Simulation summary

formula	symmetry	method	result
LaGeS3	P21/c	hybrid DFT (HSE06)	theoretical min. direct gap 3.14 eV; theoretical band gap in the presence of spin-orbit coupling 2.90 eV
trigonal Ag₂MoBr₆	P3̄1c, #163	hybrid DFT (HSE06)	theoretical min. direct gap 0.27 eV
trigonal Zn₄Ta₂O₉	P3̄c1, #165	hybrid DFT (HSE06)	theoretical min. direct gap 4.87 eV
Ca2LaTaO6	Pc	hybrid DFT (HSE06)	theoretical min. direct gap 5.96 eV; crystal density 6.04 g/cm3; E_compound − E_competing phases -10 meV/atom
orthorhombic Tl₂Cu₂GeSe₄	Ibam, #72	hybrid DFT (HSE06)	theoretical min. direct gap 1.13 eV; theoretical band gap in the presence of spin-orbit coupling 0.46 eV
orthorhombic NaBi₃O₄Br₂	Amm2, #38	hybrid DFT (HSE06)	theoretical min. direct gap 3.82 eV; theoretical band gap in the presence of spin-orbit coupling 2.73 eV
monoclinic HfNbO₄	C2/m, #12	hybrid DFT (HSE06)	theoretical min. direct gap 1.64 eV
orthorhombic Ca₃PbS₄	Pmmm, #47	hybrid DFT (HSE06)	theoretical min. direct gap 2.82 eV; theoretical band gap in the presence of spin-orbit coupling 2.06 eV